First-principles data

compound  symmetry  functional  remark  formation enthalpy [eV per atom]  experiment
Ge2CdBr6  P-31m  mBEEF  doubtful: it includes the strain energy of another functional's geometry  -0.76  -
ScTiPbN  P-6m2  DFT (LDA)  doubtful: it includes the strain energy of another functional's geometry  -1.37  -
ScAl4N5  Imm2  PET-OMAD-S (machine-learned potential)  -  -1.48  -
Ag3POSe3  Cm  DFT-PBEsol  -  -0.32  -
Nb3Mn5Co3Ga  P3m1  optB86b-vdW  doubtful: it includes the strain energy of another functional's geometry  -0.21  -
Cu2GaAlSe4  Aem2  PET-OMat-S (machine-learned potential)  -  -0.52  -
LaYAl2O6  Imm2  MACE-MPA-0 (machine-learned potential)  -  -3.44  -
TaW2Mo8  C2/m  DFT-PBEsol  -  -0.05  -
AuPd4NiSn2  Amm2  DFT-PBEsol  -  -0.37  -
Bi2Si3O9  P63/m  SevenNet-0+D3(BJ) (machine-learned potential)  -  -2.36  -
RbSeO2F  P21/m  DFT (r2SCAN)  -  -1.68  -
Si5Se6  C2/m  OFR2  doubtful: it includes the strain energy of another functional's geometry  -0.05  -
AlPO4 (aluminum phosphate)  P21  DFT (LDA)  -  -2.85  AlPO4 (berlinite, P3121): formation enthalpy -2.9942 eV/atom (298.15 K)
SrPbMo2O8  I-4  revTPSS  doubtful: it includes the strain energy of another functional's geometry  -2.11  -
AlGaTe3  Pmm2  DFT (r2SCAN)  -  -0.47  -
Ni7Ga3  C2/m  GAM  doubtful: it includes the strain energy of another functional's geometry  -0.46  -